First-principles data

| Crystal | Space group | System | Functional | Remark | E_surf [J/m²] |
|---|---|---|---|---|---|
| Y3GaO | Cmcm | (001) surface | r2SCAN meta-GGA | - | 1.14 |
| trigonal Sc3Ni2Ir | P-3m1, #164 | (11-20) facet | r²SCAN+rVV10 | - | 1.78 |
| hexagonal ordered Hf0.25Ti0.75 | P6/mmm, #191 | (21-30) facet | r²SCAN+rVV10 | - | 2.43 |
| CaCoOTe | P63mc | (10-10) surface | r²SCAN+rVV10 | - | 0.51 |
| Sc6Se2S | P21/c | (10-4) surface | r2SCAN meta-GGA | - | 0.97 |
| orthorhombic Sc2Ge | Pnma, #62 | (101) facet | r2SCAN meta-GGA | - | 1.32 |
| BaCr2O4 | P21/m | (001) surface | r²SCAN+rVV10 | - | 0.91 |
| orthorhombic InS | Pnnm, #58 | (101) facet | r²SCAN+rVV10 | - | 0.47 |
| Lu5Te7 | C2/m | (31-1) surface | r2SCAN meta-GGA | - | 0.43 |
| tetragonal RuIn2 | P4/mmm, #123 | (101) facet | r2SCAN meta-GGA | - | 1.21 |
| hexagonal ScWSi | P-62m, #189 | (11-21) facet | DFT-LDA | - | 2.21 |
| Lu17Al6MoO36 | P1 | (001) surface | r2SCAN meta-GGA | - | 1.49 |
| AlB2-type ZrB2 | - | (11-20) facet | DFT-LDA | - | 4.01 |
| α-ZrSb2 | - | (010) facet | r2SCAN meta-GGA | - | 0.91 |
| monoclinic ordered Ba0.5Sr0.5O2 | C2/m, #12 | (100) facet | r2SCAN meta-GGA | - | 0.33 |
| Zr2Fe3Ge | P63/mmc | (11-22) surface | r2SCAN meta-GGA | - | 2.17 |
| orthorhombic ordered SbTe0.5Se2.5 | Cmcm, #63 | (100) facet | r²SCAN+rVV10 | - | 0.16 |
| triclinic Sn8Ge15ReO48 | P1, #1 | (001) facet | r2SCAN meta-GGA | perhaps lowered by a distortion | 0.98 |
| tetragonal KNi2Ge2 | I4/mmm, #139 | (001) facet, treated as non-magnetic | r2SCAN meta-GGA | - | 0.38 |
| orthorhombic CsHgScTe3 | Cmcm, #63 | (130) facet | r²SCAN+rVV10 | - | 0.33 |
| monoclinic NdGaTe2 | P2_1/m, #11 | (100) facet | r²SCAN+rVV10 | - | 0.65 |
| SbSeI | Pnma | (100) surface | r²SCAN+rVV10 | - | 0.21 |
| monoclinic Y4Pt3Ga | Pm, #6 | (001) facet | r2SCAN meta-GGA | - | 1.19 |
| orthorhombic ScRh2Sn2 | Pmmn, #59 | (101) facet | r2SCAN meta-GGA | - | 1.22 |